{"formula": "MgPdAs", "sg": "F-43m", "xc": "r2SCAN", "mean atomic volume [Å^3/atom]": 18.3}
{"formula": "Ag2LiPO4", "sg": "No. 82", "xc": "r2SCAN", "formation enthalpy [eV per atom]": -1.68}
{"formula": "Nb2Bi2N", "sg": "P-3m1", "xc": "r2SCAN", "formation enthalpy [eV per atom]": -0.47}
{"formula": "NpGa2Si", "sg": "Cmcm", "case": "species: H2O O2", "xc": "r2SCAN", "energy released on H2O uptake [eV per molecule]": 2.86, "H2O mass uptake (step 1) [%]": 0.9, "energy released on O2 uptake [eV per molecule]": 9.42, "O2 mass uptake (step 1) [%]": 2.6}
{"formula": "Ca4GeN4", "sg": "No. 218", "xc": "HSE06", "computed minimum direct band gap [eV]": 3.80}
{"formula": "Nb2BaCs2O7", "sg": "No. 12", "xc": "r2SCAN", "formation enthalpy [eV per atom]": -2.83}
{"formula": "sodium hexachloroplumbate", "sg": "No. 14", "xc": "r2SCAN+rVV10", "mean atomic volume [Å^3/atom]": 24.9}
{"formula": "Cu(111) surface under −1% strain at 165 °C and 10000 Pa", "xc": "RPBE", "remark": "counted from water less hydrogen", "ΔE(O*) [eV]": 1.10}
{"formula": "RhGaCl6", "sg": "No. 15", "xc": "r2SCAN", "mean atomic volume [Å^3/atom]": 23.1}
{"formula": "ZnCaSi3O8", "sg": "No. 2", "xc": "DD-r2SCANH with spin-orbit coupling", "difference between the lowest direct and fundamental band gaps (E_dir − Eg) in DD-r2SCANH [eV]": 0.00}
{"formula": "Si: the Si(001) surface with 2 As and 4 H added, structure 41013d", "xc": "Our DFT code (PBEsol)", "net change in energy since the start [eV]": -0.92}
{"formula": "GaPt", "sg": "No. 194", "case": "(21-30) slab", "xc": "r2SCAN", "work function Φ [eV]": 4.50}
{"formula": "GaPdLaCa", "sg": "No. 38", "case": "(0 0 1) slab", "xc": "RPBE", "N adsorption energy (RPBE) [eV]": -1.45}
{"formula": "+2% strained Ir3Re/Os(0001) surface at 10000 Pa and 25 °C", "xc": "VASP (RPBE)", "remark": "counted from water less hydrogen", "ΔE(O*) [eV]": 0.31}
{"formula": "Cd(pyrazine)(triazine)NbOF5 at +2% strain", "xc": "r2SCAN-D4 geometry with van der Waals radii", "largest free sphere diameter Df [angstrom]": 4.17}
{"formula": "PtRhGe", "sg": "No. 62", "case": "(0 1 2) slab", "xc": "r2SCAN", "γ_surf [J m-2]": 1.59}